LiLa$_2$AuO$_2$Te$_2$ (P-4m2, #115) | DFT (PBEsol) | stiffness matrix element C13: 47.66 GPa | stiffness matrix element C33: 76.97 GPa | stiffness matrix element C44: 29.38 GPa | ν$_H$: 0.294 | aggregate compressional wave velocity V$_P$: 3.799 km s⁻¹ | speed of sound (shear waves, polycrystal): 2.053 km s⁻¹
HfTaC$_2$ (P4/mmm, #123) | DFT (PBEsol) | stiffness matrix element C13: 125.1 GPa | stiffness matrix element C33: 657.2 GPa | stiffness matrix element C44: 189.4 GPa | ν$_H$: 0.210 | aggregate compressional wave velocity V$_P$: 6.524 km s⁻¹ | speed of sound (shear waves, polycrystal): 3.952 km s⁻¹
La2YGe (P4/mmm) | HSE06 hybrid DFT | stiffness matrix element C13: 34.57 GPa | stiffness matrix element C33: 79.28 GPa | stiffness matrix element C44: 39.80 GPa | ν$_H$: 0.239 | aggregate compressional wave velocity V$_P$: 3.668 km s⁻¹ | speed of sound (shear waves, polycrystal): 2.150 km s⁻¹
Lu$_2$SnSe (R-3m, #166) | r2SCAN meta-GGA | stiffness matrix element C13: 46.32 GPa | stiffness matrix element C33: 109.7 GPa | stiffness matrix element C44: 56.50 GPa | ν$_H$: 0.259 | aggregate compressional wave velocity V$_P$: 3.529 km s⁻¹ | speed of sound (shear waves, polycrystal): 2.013 km s⁻¹
NiAs-type scandium monotelluride | r2SCAN meta-GGA | stiffness matrix element C13: 62.02 GPa | stiffness matrix element C33: 108.9 GPa | stiffness matrix element C44: 62.09 GPa | ν$_H$: 0.274 | aggregate compressional wave velocity V$_P$: 4.505 km s⁻¹ | speed of sound (shear waves, polycrystal): 2.514 km s⁻¹
Ba$_2$ScLiO$_4$ (P4/mmm, #123) | DFT-LDA | stiffness matrix element C13: 33.98 GPa | stiffness matrix element C33: 157.1 GPa | stiffness matrix element C44: 5.11 GPa | ν$_H$: 0.359
CaTiNi2 (P4/mmm) | DFT (PBEsol) | stiffness matrix element C13: 56.72 GPa | stiffness matrix element C33: 163.3 GPa | stiffness matrix element C44: 35.62 GPa | ħω_p (directional average): 4.118 eV | ω$_p$ (basal plane): 4.539 eV | Drude plasma frequency for light polarized along c: 3.111 eV
LiTlZrF$_6$ (P312, #149) | DFT (PBEsol) | stiffness matrix element C13: 17.99 GPa | stiffness matrix element C33: 34.64 GPa | stiffness matrix element C44: 11.15 GPa | ν$_H$: 0.325 | aggregate compressional wave velocity V$_P$: 3.021 km s⁻¹ | speed of sound (shear waves, polycrystal): 1.538 km s⁻¹
NaLuP$_2$O$_6$ (R3, #146) | DFT (PBEsol) | stiffness matrix element C13: 16.84 GPa | stiffness matrix element C33: 26.01 GPa | stiffness matrix element C44: 11.56 GPa | ν$_H$: 0.280 | aggregate compressional wave velocity V$_P$: 3.392 km s⁻¹ | speed of sound (shear waves, polycrystal): 1.876 km s⁻¹
CaLa2SnO6 (R3) | DFT (PBEsol) | stiffness matrix element C13: 66.93 GPa | stiffness matrix element C33: 105.2 GPa | stiffness matrix element C44: 55.97 GPa | ν$_H$: 0.287 | aggregate compressional wave velocity V$_P$: 5.366 km s⁻¹ | speed of sound (shear waves, polycrystal): 2.933 km s⁻¹
YScAu (I4mm) | DFT (PBEsol) | stiffness matrix element C13: 54.58 GPa | stiffness matrix element C33: 75.96 GPa | stiffness matrix element C44: 33.97 GPa | ħω_p (directional average): 3.127 eV | ω$_p$ (basal plane): 3.262 eV | Drude plasma frequency for light polarized along c: 2.839 eV
InPO$_4$ (indium(III) phosphate) (I4$_1$/amd, #141) | r2SCAN meta-GGA | stiffness matrix element C13: 133.9 GPa | stiffness matrix element C33: 415.7 GPa | stiffness matrix element C44: 76.91 GPa | ν$_H$: 0.316 | aggregate compressional wave velocity V$_P$: 6.943 km s⁻¹ | speed of sound (shear waves, polycrystal): 3.600 km s⁻¹
VAlO$_2$ (R-3m, #166) | DFT (PBEsol) | stiffness matrix element C13: 120.5 GPa | stiffness matrix element C33: 530.3 GPa | stiffness matrix element C44: 87.93 GPa | ν$_H$: 0.287 | aggregate compressional wave velocity V$_P$: 8.325 km s⁻¹ | speed of sound (shear waves, polycrystal): 4.550 km s⁻¹
ordered TaAs$_{0.5}$P$_{0.5}$ (R3m, #160) | DFT (PBEsol) | stiffness matrix element C13: 182.8 GPa | stiffness matrix element C33: 265.7 GPa | stiffness matrix element C44: 135.7 GPa | ħω_p (directional average): 4.564 eV | ω$_p$ (basal plane): 4.737 eV | product of resistivity and electron mean free path, averaged over directions: 12.54 10⁻¹⁶ Ω m²
NaLi$_2$BiI$_6$ (R3, #146) | DFT (PBEsol) | stiffness matrix element C13: 12.14 GPa | stiffness matrix element C33: 26.92 GPa | stiffness matrix element C44: 7.79 GPa | ν$_H$: 0.310 | aggregate compressional wave velocity V$_P$: 2.376 km s⁻¹ | speed of sound (shear waves, polycrystal): 1.246 km s⁻¹
NaIrTe2 (P-3m1) | HISS | stiffness matrix element C13: 30.00 GPa | stiffness matrix element C33: 54.87 GPa | stiffness matrix element C44: 21.96 GPa | ν$_H$: 0.257 | aggregate compressional wave velocity V$_P$: 3.508 km s⁻¹ | speed of sound (shear waves, polycrystal): 2.006 km s⁻¹
CaCu$_2$SiSe$_4$ (I-42m, #121) | PBEsol+U+D4 | stiffness matrix element C13: 54.67 GPa | stiffness matrix element C33: 41.60 GPa | stiffness matrix element C44: 9.27 GPa | ν$_H$: 0.423 | aggregate compressional wave velocity V$_P$: 3.481 km s⁻¹ | speed of sound (shear waves, polycrystal): 1.270 km s⁻¹
Ba$_2$SrIn (P4/mmm, #123) | HSE06 hybrid DFT | stiffness matrix element C13: 9.55 GPa | stiffness matrix element C33: 17.87 GPa | stiffness matrix element C44: 11.35 GPa | ν$_H$: 0.210 | aggregate compressional wave velocity V$_P$: 2.624 km s⁻¹ | speed of sound (shear waves, polycrystal): 1.589 km s⁻¹
ordered Cd$_{0.25}$Hg$_{0.25}$Zn$_{0.5}$Te (P-4m2, #115) | PBEsol+D3 | stiffness matrix element C13: 52.55 GPa | stiffness matrix element C33: 72.12 GPa | stiffness matrix element C44: 9.44 GPa | ν$_H$: 0.407 | aggregate compressional wave velocity V$_P$: 3.337 km s⁻¹ | speed of sound (shear waves, polycrystal): 1.321 km s⁻¹
LaHgPO (P4/nmm, #129) | HSE06 hybrid DFT | stiffness matrix element C13: 43.72 GPa | stiffness matrix element C33: 87.45 GPa | stiffness matrix element C44: 18.68 GPa | ν$_H$: 0.309 | aggregate compressional wave velocity V$_P$: 3.768 km s⁻¹ | speed of sound (shear waves, polycrystal): 1.980 km s⁻¹
Na$_2$BaS$_2$ (I4/mmm, #139) | DFT (PBEsol) | stiffness matrix element C13: 20.19 GPa | stiffness matrix element C33: 83.81 GPa | stiffness matrix element C44: 8.16 GPa | aggregate compressional wave velocity V$_P$: 4.173 km s⁻¹ | speed of sound (shear waves, polycrystal): 2.119 km s⁻¹ | θ$_D$ from elastic constants: 245.1 K
TaNi (P4/nmm, #129) | HISS | stiffness matrix element C13: 179.7 GPa | stiffness matrix element C33: 374.4 GPa | stiffness matrix element C44: 120.4 GPa | ν$_H$: 0.307 | aggregate compressional wave velocity V$_P$: 5.231 km s⁻¹ | speed of sound (shear waves, polycrystal): 2.760 km s⁻¹
Li2RbPS4 (I-42m) | DFT (PBEsol) | stiffness matrix element C13: 17.72 GPa | stiffness matrix element C33: 40.08 GPa | stiffness matrix element C44: 12.59 GPa | ν$_H$: 0.285 | aggregate compressional wave velocity V$_P$: 4.556 km s⁻¹ | speed of sound (shear waves, polycrystal): 2.498 km s⁻¹
tetragonal Ca3AsIBr2 (P4/mmm, No. 123) | DFT (PBEsol) | stiffness matrix element C13: 11.95 GPa | stiffness matrix element C33: 91.77 GPa | stiffness matrix element C44: 17.07 GPa | ν$_H$: 0.238 | aggregate compressional wave velocity V$_P$: 4.190 km s⁻¹ | speed of sound (shear waves, polycrystal): 2.457 km s⁻¹
NbRuRhAl (P4mm, #99) | DFT (PBEsol) | stiffness matrix element C13: 192.4 GPa | stiffness matrix element C33: 306.2 GPa | stiffness matrix element C44: 110.7 GPa | ħω_p (directional average): 4.864 eV | ω$_p$ (basal plane): 5.020 eV | Drude plasma frequency for light polarized along c: 4.535 eV
MoMnAl (I4mm, #107) | HISS | stiffness matrix element C13: 143.0 GPa | stiffness matrix element C33: 330.2 GPa | stiffness matrix element C44: 137.4 GPa | ν$_H$: 0.235 | aggregate compressional wave velocity V$_P$: 7.281 km s⁻¹ | speed of sound (shear waves, polycrystal): 4.285 km s⁻¹
Cs$_2$Sn$_2$O$_3$ (R-3m, #166) | DFT (PBEsol) | stiffness matrix element C13: 3.64 GPa | stiffness matrix element C33: 32.98 GPa | stiffness matrix element C44: 10.04 GPa | ν$_H$: 0.204 | aggregate compressional wave velocity V$_P$: 3.094 km s⁻¹ | speed of sound (shear waves, polycrystal): 1.886 km s⁻¹
body-centered tetragonal tin (I4/mmm, #139) | DFT (PBEsol) | stiffness matrix element C13: 52.86 GPa | stiffness matrix element C33: 73.81 GPa | stiffness matrix element C44: 15.07 GPa | ν$_H$: 0.394; vs experimental value: Sn (I41/amd): Poisson's ratio = 0.33 (293 K, annealed)
InFeVBr$_6$ (P312, #149) | DFT (PBEsol) (remark: not the ground state) | stiffness matrix element C13: 11.19 GPa | stiffness matrix element C33: 14.10 GPa | stiffness matrix element C44: 8.66 GPa | maximum local spin moment: 3.529 Bohr magnetons | ν$_H$: 0.284 | aggregate compressional wave velocity V$_P$: 2.513 km s⁻¹
Rb$_2$CdF$_2$I$_2$ (I4/mmm, #139) | HSE06 hybrid DFT | stiffness matrix element C13: 3.13 GPa | stiffness matrix element C33: 10.45 GPa | stiffness matrix element C44: 3.22 GPa | ν$_H$: 0.251 | aggregate compressional wave velocity V$_P$: 2.197 km s⁻¹ | speed of sound (shear waves, polycrystal): 1.266 km s⁻¹
VAu (P4/nmm) | DFT (PBEsol) | stiffness matrix element C13: 171.8 GPa | stiffness matrix element C33: 229.5 GPa | stiffness matrix element C44: 64.59 GPa | maximum local spin moment: 0.357 Bohr magnetons | ħω_p (directional average): 4.264 eV | ω$_p$ (basal plane): 4.678 eV
TeAsBr (P3m1) | rVV10 | stiffness matrix element C13: 19.27 GPa | stiffness matrix element C33: 39.48 GPa | stiffness matrix element C44: 15.75 GPa | ν$_H$: 0.266